ligand-exchange pathway from SnH2(CH3)2 + BH3 to SnH3(CH3) + BH2CH3 in the gas phase
functional: ωB97M-V//ωB97X-D3(BJ)
remark: not checked against measurements
reaction enthalpy ΔHr (298 K): -34.1 kJ/mol
molar Gibbs energy change on reaction at 100 °C and a pressure of 1 bar: -39.3 kJ/mol
molar Gibbs energy change on reaction at 200 °C and a pressure of 1 bar: -40.9 kJ/mol
molar Gibbs energy change on reaction at 300 °C and a pressure of 1 bar: -42.5 kJ/mol
molar Gibbs energy change on reaction at 400 °C and a pressure of 1 bar: -44.2 kJ/mol

amorphous In-Ga-Zn oxide (In:Ga:Zn = 5:1:6), O atom (neighbours Zn at 1.99 Å (which has 4 O), Zn at 2.00 Å (5 O), Zn at 2.02 Å (5 O), In at 2.09 Å (2 O); 3.21 Å from the defect) at an O vacancy holding one H (charge 0; as H on metal; the missing O was bonded to 2 In and 2 Zn; nearest metals In at 1.6 Å, In at 2.1 Å, Zn at 2.3 Å, Zn at 3.1 Å and Zn at 3.5 Å)
functional: LAK on r2SCAN geometries
remark: not checked against measurements; a learned potential made the glass; it may ionize in a larger cell; this form is never the stable one in HSE06
¹⁷O isotropic hyperfine coupling constant: -48.8 MHz
¹⁷O hyperfine tensor eigenvalue closest to zero: -37.4 MHz
intermediate-magnitude principal value of the ¹⁷O hyperfine tensor: -37.7 MHz
largest-magnitude ¹⁷O A-tensor principal component: -71.4 MHz

magnesium monoxide [Fm-3m], defect pair of a Sc-on-Mg substitution and a Ga-on-Mg substitution, in its lowest form at each charge
functional: HSE06 hybrid DFT
remark: the supercell may bias an open shell's anisotropy; not checked against measurements
lowest principal value of the elastic dipole tensor for q = -1, EF = E_VBM (positive = expansive): 15.3 eV
intermediate principal value of the force dipole tensor (elastic dipole, positive for dilation of the crystal) in the -1 charge state, EF at the valence band top: 21.7 eV
largest principal value of the elastic dipole tensor in charge state -1 with the Fermi level at the VBM (positive for lattice expansion): 23.1 eV

elementary step IrH(CO)4* → Ir(CO)4* + H* on O-covered Ir(111) with 7.8 preadsorbed O atoms per nm², 1.03 nm² cell
functional: harmonic transition-state theory on rev-vdW-DF2
remark: this method missed its lab check on clean surfaces' barriers; the layer rearranges into a higher form than its reference, and a lower one may exist; may be too fast, as any rise to the separated fragments isn't counted
log10(reaction probability per collision from the gas) at 300 °C, site blocking by the layer ignored: 0.0

unmodified WO3(001) in the monoclinic phase, ordered monolayer of the phosphonic acid C7H9O3P (R-PO(OH)2 → RPO3H* + H*, R = benzyl, H* on a surface anion), 3.69 molecules per nm², 2 per cell
functional: optB88-vdW on rev-vdW-DF2 geometries
remark: this kind of calculation missed its lab check; such changes were mostly too negative; protons moved, so the layer isn't quite the equation's product
work function shift ΔΦ on coating (vacuum-level step, excluding band bending): -1.81 eV

m-zirconium(IV) oxide, defect pair of a vacant O site and a Ti-on-Zr substitution, charge 0, spin 1, on the O site with 3 Zr at a mean 2.09 Å, about C1 symmetry, nucleus: Ti with 6 O at 2.04 to 2.28 Å, part of the defect and with the most spin
functional: DD-PBE0 on HSE06 geometries
remark: transition-metal guests' couplings missed their lab check; the orbital term is left out, and may be large
axial component of the ⁴⁷Ti hyperfine tensor, (A∥ − a_iso)/2: 8.41 MHz

w-aluminium nitride, defect pair of a vacant Al site and a Hf-on-Al substitution, charge 0, spin 1, about Cs symmetry, nucleus: N with 2 Al at 1.81 Å and 1 Hf at 1.95 Å, 3.31 Å from the atom with the most spin
functional: HSE06 hybrid DFT
¹⁴N Fermi contact hyperfine constant: 2.61 MHz
dipolar hyperfine coupling T of ¹⁴N (A∥ = A_iso + 2T): 1.05 MHz
¹⁴N nuclear quadrupole coupling constant: -1.30 MHz
η_EFG: 0.18
atomic spin population (Voronoi partitioning): 0.045 electrons
s-projected spin magnetization within the atom's PAW sphere: 0.002 electrons

a single Ti adatom at a close-packed step of W(110)
functional: transition-state theory on r2SCAN+rVV10
remark: this method missed its lab check on barriers; the slab's magnetism may be an artefact
hop frequency per pathway for crossing the descending step at 25 °C: 2.1e-13 s⁻¹
hop frequency per pathway for crossing the descending step at 100 °C: 2.5e-08 s⁻¹
hop frequency per pathway for crossing the descending step at 250 °C: 0.016 s⁻¹
hop frequency per pathway for crossing the descending step at 400 °C: 26 s⁻¹

a-Si:H (10% H, H12Si108 cell), reaction Si-Si + H2S → Si-SH + H-Si of one molecule with one Si-Si bond, at one 2.45 Å bond picked for a low product, with the attacked Si bonded to 1 H and 3 Si, and the leaving Si to 4 Si at angles of 109°, 119° and 122° to the bond
functional: PBE0-D3(BJ) on r2SCAN+rVV10 geometries
remark: not checked against measurements; a learned potential made the glass; some cells of the glass have a lower form
ΔE(free molecule + empty glass → pre-reaction complex): -0.58 eV

otherwise clean InN(10-10), reaction In(CH3)2* + H* → InCH3* + CH4(g) (elimination from an adsorbed fragment; the group's CH3 leaves with the other site's H) at two bonded surface atoms (In-H and N-In(CH3)2), 1.61 nm² cell
functional: r2SCAN+rVV10
remark: the surface rearranged as it relaxed
zero-point correction to the activation barrier, from the start of the path: -0.06 eV

amorphous InGaZnO4 with 6.9 OH/nm², band of the O-H stretch of OH bonded to Ga and In (one mode per cell) at the reacting site after the step O-SiH2(NHtBu)* + H2O → O-SiH2(OH)* + tBuNH2 (earlier: SiH2(NHtBu)2 binds at O-H and loses NHtBu as tBuNH2), 1.2 nm² cell
functional: rev-vdW-DF2
remark: one small patch, and a learned potential made the glass; the product may have lower forms
average length of the stretching bonds: 0.976 Å

Aurivillius-phase strontium bismuth tantalum oxide [Cmc2_1], Ir-on-Ta substitution
functional: r2SCAN with HSE06 band edges
remark: spin-orbit coupling matters here, and is left out; a charge may not be stable; less sure for a partly filled d or f shell; the carriers may be the host's own; the host's gap is unsure
(3+/4+) charge transition level above the VBM: 0.41 eV
(3+/4+) charge transition level below the CBM: 3.35 eV

reaction TiF4(OH2)(g) + e⁻ → TiF3(OH2)(g) + F⁻(g)
functional: CCSD(T)//ωB97X-D3(BJ)
remark: not checked against measurements; some of this molecule's thresholds have a large triples correction
thermochemical threshold Eth(0 K): 2.17 eV

α-quartz SiO2 [P3221], B on Si's site next to Ge on Si's site, net spin 1 μB at charge -2 and 0 μB at charge -3, in a metastable form at charge -2
functional: r2SCAN meta-GGA
remark: it has rearranged away from the named sites; one charge is never the lowest (negative U); the pair isn't bound at some charges; an unsure charge correction; this method missed its lab check
(3-/2-) charge transition level above the VBM: 4.33 eV
(3-/2-) charge transition level below the CBM: 2.27 eV

Mo(N(CH3)2)4* → Mo(N(CH3)2)3* + N(CH3)2* on Al-precovered Mo(110) (14.3 Al nm⁻²), 1.75 nm² cell
functional: harmonic transition-state theory on RPBE//rev-vdW-DF2
remark: the path may rise further; only an estimate, as no saddle converged; may be too fast, as any rise to the separated fragments isn't counted
log10(kf/s⁻¹) at 200 °C: 0.3
log10(kf/s⁻¹) at 300 °C: 2.4
log10(kf/s⁻¹) at 400 °C: 3.9
log₁₀ of the surface reaction probability per collision from the gas phase at 300 °C: -14.0

amorphous In-Zn mixed oxide with a molar In-to-Zn ratio of 1:3, O atom (bonded to 4 Zn; 2.98 Å from the defect) at two interstitial H from a split H2 (charge 0; as one H on metal and a hydroxyl; the metals nearest to either H are Zn at 1.6 Å, Zn at 1.7 Å, Zn at 2.5 Å, Zn at 2.5 Å and In at 2.7 Å)
functional: LAK on r2SCAN geometries
remark: such values missed their lab check; a learned potential made the glass; includes a lasting rearrangement of the glass
C_Q (e²qQ/h) of ¹⁷O: -2.09 MHz